| formula | functional | remark | log10 of the desorption rate constant in s⁻¹ (200 °C) | log10 of the desorption rate constant in s⁻¹ (300 °C) | log10 of the desorption rate constant in s⁻¹ (400 °C) |
|---|---|---|---|---|---|
| adsorbed SiBr2 on Si-terminated C54-TiSi2(111) | detailed balance with unit sticking on rev-vdW-DF2 | this method missed its lab check on binding energies; some starts fell apart, so it may be short-lived | -3.7 | -0.1 | 2.3 |